Q: What does DFT (r2SCAN) give for monoclinic NaBN2H6 [P21/c] (remark: without LO-TO splitting)?
A: The highest zone-center phonon is 3490 cm⁻¹.

Task: estimate the DFT (r2SCAN) result for monoclinic In2Ge2O7 (remark: has imaginary modes; without LO-TO splitting).
Answer: highest zone-center phonon 1020 cm⁻¹

Q: What does r2SCAN+rVV10 give for monoclinic C4H6O7Sr [P21] (remark: without LO-TO splitting)?
A: The highest zone-center phonon is 3762 cm⁻¹.

In experiments on AlP (F-43m), the zone-centre TO phonon is 439.4 cm⁻¹ (zincblende, single crystal).
Task: estimate the DFT (r2SCAN) result for zinc-blende AlP (remark: without LO-TO splitting).
Answer: highest zone-center phonon 439 cm⁻¹

Q: What does r2SCAN+U+rVV10 give for monoclinic CsWCl6 [C2/c] (remark: without LO-TO splitting)?
A: The highest zone-center phonon is 375 cm⁻¹.

Q: What does DFT (r2SCAN) give for tetragonal Sr5Au2O8 [I4/mmm] (remark: without LO-TO splitting)?
A: The highest zone-center phonon is 596 cm⁻¹.

Q: What does DFT (r2SCAN) give for Hf2CP [P63/mmc] (remark: without LO-TO splitting)?
A: The highest zone-center phonon is 526 cm⁻¹.

Q: What does r2SCAN+U give for triclinic La5Mo2O12 [P1] (remark: without LO-TO splitting)?
A: The highest zone-center phonon is 725 cm⁻¹.

Q: What does DFT (r2SCAN) give for cubic Nb3Al2C [P4132] (remark: without LO-TO splitting)?
A: The highest zone-center phonon is 665 cm⁻¹.

Q: What does r2SCAN+rVV10 give for BaAgInTe3 [P21/m] (remark: without LO-TO splitting)?
A: The highest zone-center phonon is 180 cm⁻¹.

Task: estimate the DFT (r2SCAN) result for rhombohedral Ca4PtO6 [R-3c] (remark: without LO-TO splitting).
Answer: highest zone-center phonon 628 cm⁻¹

Q: What does DFT (r2SCAN) give for orthorhombic KCaVO4 [Cmcm] (remark: without LO-TO splitting)?
A: The highest zone-center phonon is 903 cm⁻¹.

Task: estimate the DFT (r2SCAN) result for tetragonal BaMg2Ge2 [I4/mmm] (remark: without LO-TO splitting).
Answer: highest zone-center phonon 271 cm⁻¹

Task: estimate the DFT (r2SCAN) result for orthorhombic CoSnS [Pmn21] (remark: has imaginary modes; without LO-TO splitting).
Answer: highest zone-center phonon 368 cm⁻¹

Task: estimate the DFT (r2SCAN) result for monoclinic Ag2MgPdF6 [C2/m] (remark: has imaginary modes; without LO-TO splitting).
Answer: highest zone-center phonon 549 cm⁻¹

Q: What does r2SCAN+rVV10 give for rhombohedral Sr3Bi2 [R-3] (remark: without LO-TO splitting)?
A: The highest zone-center phonon is 142 cm⁻¹.

Q: What does r2SCAN+U give for LTO Nd2NiO4 (remark: without LO-TO splitting)?
A: The highest zone-center phonon is 711 cm⁻¹.

Task: estimate the DFT (r2SCAN) result for trigonal Li2BaMg(PO4)2 [P-3] (remark: without LO-TO splitting).
Answer: highest zone-center phonon 1079 cm⁻¹

Q: What does DFT (r2SCAN) give for orthorhombic Ho(SeO3)Cl [Pnma] (remark: without LO-TO splitting)?
A: The highest zone-center phonon is 879 cm⁻¹.

Task: estimate the DFT (r2SCAN) result for cubic NbO [Pm-3m] (remark: without LO-TO splitting).
Answer: highest zone-center phonon 495 cm⁻¹

Q: What does r2SCAN+rVV10 give for rhombohedral Sn3Te4 [R-3m] (remark: without LO-TO splitting)?
A: The highest zone-center phonon is 167 cm⁻¹.

Q: What does DFT (r2SCAN) give for Sc3SnO [Pm-3m] (remark: has imaginary modes; without LO-TO splitting)?
A: The highest zone-center phonon is 435 cm⁻¹.

Task: estimate the DFT (r2SCAN) result for monoclinic MgMoO4 [P2/c] (remark: without LO-TO splitting).
Answer: highest zone-center phonon 891 cm⁻¹

Task: estimate the r2SCAN+rVV10 result for orthorhombic LiH2F3 [Pnma] (remark: without LO-TO splitting).
Answer: highest zone-center phonon 2860 cm⁻¹

Task: estimate the DFT (r2SCAN) result for LaRhTeO6 [P-31c] (remark: without LO-TO splitting).
Answer: highest zone-center phonon 700 cm⁻¹

Q: What does DFT (r2SCAN) give for orthorhombic CsLiSO4 [Pnma] (remark: has imaginary modes; without LO-TO splitting)?
A: The highest zone-center phonon is 1203 cm⁻¹.

Q: What does r2SCAN+U give for tetragonal Sr3CoO5 [I4/mcm] (remark: has imaginary modes; without LO-TO splitting)?
A: The highest zone-center phonon is 730 cm⁻¹.

Q: What does DFT (r2SCAN) give for cubic IrPS [P213] (remark: without LO-TO splitting)?
A: The highest zone-center phonon is 473 cm⁻¹.

Task: estimate the DFT (r2SCAN) result for triclinic Na2ZrGe2O7 [P-1] (remark: without LO-TO splitting).
Answer: highest zone-center phonon 926 cm⁻¹

Q: What does r2SCAN+rVV10 give for trigonal SnGeTe3 [P-31m] (remark: without LO-TO splitting)?
A: The highest zone-center phonon is 276 cm⁻¹.

Task: estimate the r2SCAN+rVV10 result for monoclinic Zn2Sn2SbAs3 [C2] (remark: without LO-TO splitting).
Answer: highest zone-center phonon 237 cm⁻¹

Task: estimate the DFT (r2SCAN) result for orthorhombic TlSCN [Pbcm] (remark: without LO-TO splitting).
Answer: highest zone-center phonon 2055 cm⁻¹